Computed values

TaS3 (tantalum sulfide) [#11], hole transport; r²SCAN with spin–orbit coupling (remark: The undoped crystal's own electrons and holes change the coefficient by 10 μV/K or more up to 10¹⁹ per cm³ at 300 K, up to 10²⁰ at 600 K and up to 10²⁰ at 900 K, and the second set's often at heavier doping and lower temperature too. Those values, of which some even have their sign reversed, hang on the gap, and on giving electrons and holes the same relaxation time. r2SCAN usually makes a gap too narrow. HSE06 gives these bands a gap of 0.49 eV); Seebeck coefficient (1e+18 cm⁻³ doping, 900 K): -13 μV/K; Seebeck coefficient (1e+19 cm⁻³ doping, 900 K): -3 μV/K
La2SiO4(CO3) [#2], negative charge carriers (e⁻); HSE06 with spin–orbit coupling; Seebeck coefficient (1e+18 cm⁻³ doping, 900 K): -748 μV/K; Seebeck coefficient (1e+19 cm⁻³ doping, 900 K): -550 μV/K; Seebeck coefficient (1e+20 cm⁻³ doping, 900 K): -351 μV/K; Seebeck coefficient (1e+21 cm⁻³ doping, 900 K): -150 μV/K
CsReF8 [P4/nmm], holes; HSE06 with spin–orbit coupling (remark: The holes are so heavy that they may hop rather than move in bands, which the calculation assumes); Seebeck coefficient (1e+18 cm⁻³ doping, 900 K): 852 μV/K; Seebeck coefficient (1e+19 cm⁻³ doping, 900 K): 654 μV/K; Seebeck coefficient (1e+20 cm⁻³ doping, 900 K): 455 μV/K; Seebeck coefficient (1e+21 cm⁻³ doping, 900 K): 253 μV/K
beta-Sn2P2O7, negative charge carriers (e⁻); r²SCAN with spin–orbit coupling; Seebeck coefficient (1e+21 cm⁻³ doping, 900 K): -55 μV/K
Ag3VSe2S2 [#35], negative charge carriers (e⁻); HSE06 with spin–orbit coupling (remark: The electrons are so heavy that they may hop rather than move in bands, which the calculation assumes); Seebeck coefficient (1e+18 cm⁻³ doping, 900 K): -849 μV/K; Seebeck coefficient (1e+19 cm⁻³ doping, 900 K): -673 μV/K; Seebeck coefficient (1e+20 cm⁻³ doping, 900 K): -474 μV/K; Seebeck coefficient (1e+21 cm⁻³ doping, 900 K): -275 μV/K
NaZnAs (sodium zinc arsenide) [#129], hole transport; HSE06 with spin–orbit coupling; Seebeck coefficient (1e+18 cm⁻³ doping, 900 K): 688 μV/K; Seebeck coefficient (1e+19 cm⁻³ doping, 900 K): 494 μV/K; Seebeck coefficient (1e+20 cm⁻³ doping, 900 K): 302 μV/K; Seebeck coefficient (1e+21 cm⁻³ doping, 900 K): 129 μV/K
Ba3Sb2O [#55], hole transport; r²SCAN with spin–orbit coupling (remark: The undoped crystal's own electrons and holes change the coefficient by 10 μV/K or more up to 10¹⁸ per cm³ at 600 K and up to 10¹⁹ at 900 K, and the second set's often at heavier doping and lower temperature too. Those values, of which some even have their sign reversed, hang on the gap, and on giving electrons and holes the same relaxation time. r2SCAN usually makes a gap too narrow. HSE06 gives these bands a gap of 0.90 eV); Seebeck coefficient (1e+18 cm⁻³ doping, 900 K): -47 μV/K
SnTe (tin telluride) [#62], hole transport; r²SCAN with spin–orbit coupling (remark: The undoped crystal's own electrons and holes change the coefficient by 10 μV/K or more up to 10¹⁸ per cm³ at 300 K, up to 10¹⁹ at 600 K and up to 10²⁰ at 900 K, and the second set's often at heavier doping and lower temperature too. Those values, of which some even have their sign reversed, hang on the gap, and on giving electrons and holes the same relaxation time. r2SCAN usually makes a gap too narrow. HSE06 gives these bands a gap of 0.37 eV); Seebeck coefficient (1e+19 cm⁻³ doping, 900 K): 8 μV/K
Ba2LuBiO6 (barium lutetium bismuth oxide) [#148], hole transport; HSE06 with spin–orbit coupling; Seebeck coefficient (1e+18 cm⁻³ doping, 900 K): 844 μV/K; Seebeck coefficient (1e+19 cm⁻³ doping, 900 K): 646 μV/K; Seebeck coefficient (1e+20 cm⁻³ doping, 900 K): 448 μV/K; Seebeck coefficient (1e+21 cm⁻³ doping, 900 K): 252 μV/K
Ge2Sb2Se5 [P-3m1], holes; r²SCAN with spin–orbit coupling (remark: The undoped crystal's own electrons and holes change the coefficient by 10 μV/K or more up to 10²⁰ per cm³ at 300 K, up to 10²⁰ at 600 K and up to 10²⁰ at 900 K, and the second set's often at heavier doping and lower temperature too. Those values, of which some even have their sign reversed, hang on the overlap, and on giving electrons and holes the same relaxation time. r2SCAN can close a real gap. HSE06 gives these bands no gap); Seebeck coefficient (1e+20 cm⁻³ doping, 900 K): -7 μV/K
double perovskite La2MgGeO6, negative charge carriers (e⁻); HSE06 with spin–orbit coupling; Seebeck coefficient (1e+18 cm⁻³ doping, 900 K): -704 μV/K; Seebeck coefficient (1e+19 cm⁻³ doping, 900 K): -506 μV/K; Seebeck coefficient (1e+20 cm⁻³ doping, 900 K): -308 μV/K; Seebeck coefficient (1e+21 cm⁻³ doping, 900 K): -126 μV/K
Fe(C4H4N8)(SCN)2·2H2O [#2], negative charge carriers (e⁻); r²SCAN with spin–orbit coupling (remark: The undoped crystal's own electrons and holes change the coefficient by 10 μV/K or more up to 10¹⁹ per cm³ at 600 K and up to 10²⁰ at 900 K, and the second set's often at heavier doping and lower temperature too. Those values hang on the gap, and on giving electrons and holes the same relaxation time. r2SCAN usually makes a gap too narrow; The electrons are so heavy that they may hop rather than move in bands, which the calculation assumes); Seebeck coefficient (1e+18 cm⁻³ doping, 900 K): -7 μV/K
Zn4In2O7 (zinc indium oxide) [#194], negative charge carriers (e⁻); r²SCAN with spin–orbit coupling; Seebeck coefficient (1e+20 cm⁻³ doping, 900 K): -88 μV/K
Ca2Pd3O8 (calcium palladium oxide) [#166], hole transport; HSE06 with spin–orbit coupling (remark: The holes are so heavy that they may hop rather than move in bands, which the calculation assumes); Seebeck coefficient (1e+18 cm⁻³ doping, 900 K): 896 μV/K; Seebeck coefficient (1e+19 cm⁻³ doping, 900 K): 698 μV/K; Seebeck coefficient (1e+20 cm⁻³ doping, 900 K): 500 μV/K; Seebeck coefficient (1e+21 cm⁻³ doping, 900 K): 302 μV/K
Cu2CdO4 (copper cadmium oxide) [#141], hole transport; HSE06 with spin–orbit coupling; Seebeck coefficient (1e+18 cm⁻³ doping, 900 K): 901 μV/K; Seebeck coefficient (1e+19 cm⁻³ doping, 900 K): 703 μV/K; Seebeck coefficient (1e+20 cm⁻³ doping, 900 K): 505 μV/K; Seebeck coefficient (1e+21 cm⁻³ doping, 900 K): 307 μV/K
MgSb4Te7 [P-3m1], holes; r²SCAN with spin–orbit coupling (remark: The undoped crystal's own electrons and holes change the coefficient by 10 μV/K or more up to 10¹⁸ per cm³ at 300 K, up to 10¹⁹ at 600 K and up to 10²⁰ at 900 K, and the second set's often at heavier doping and lower temperature too. Those values, of which some even have their sign reversed, hang on the gap, and on giving electrons and holes the same relaxation time. r2SCAN can close a real gap. HSE06 gives these bands a gap of 0.12 eV); Seebeck coefficient (1e+18 cm⁻³ doping, 900 K): -2 μV/K; Seebeck coefficient (1e+19 cm⁻³ doping, 900 K): 42 μV/K; Seebeck coefficient (1e+21 cm⁻³ doping, 900 K): 102 μV/K